{"formula": "AgI3O9Pd", "sg": "#2", "xc": "r2SCAN meta-GGA", "cohesive energy [eV per atom]": 2.91}
{"formula": "Ca3LiO6Os", "sg": "#167", "xc": "r2SCAN meta-GGA", "cohesive energy [eV per atom]": 5.52}
{"formula": "caesium silver bismuth bromide", "sg": "#225", "xc": "r2SCAN meta-GGA", "cohesive energy [eV per atom]": 2.76}
{"formula": "Al20LaV2", "sg": "#227", "xc": "r2SCAN+rVV10", "cohesive energy [eV per atom]": 4.09}